Computed values

Within HSE06, a Mg-for-Ge substitution (MgGe) in zincblende GeSi is found to have a distance from the Mg atom to its nearest neighbour, Si (charge 0) of 2.47 Å, a displacement of the Mg atom from the lattice site (charge 0) of 0.11 Å, a distance from the Mg atom to its nearest neighbour, Si (charge -1) of 2.47 Å, a displacement of the Mg atom from the lattice site (charge -1) of 0.11 Å, a distance from the Mg atom to its nearest neighbour, Si (charge -2) of 2.44 Å and a displacement of the Mg atom from the lattice site (charge -2) of 0.09 Å.

Interstitial Mg (Mgᵢ) in GeSi₃ in P4̄m2 (ordered alloy) was studied in HSE06, where its distance from the Mg atom to its nearest neighbour, Si (charge +2) equals 2.52 Å and its distance from the Mg atom to its nearest neighbour, Si (charge +1) equals 2.52 Å.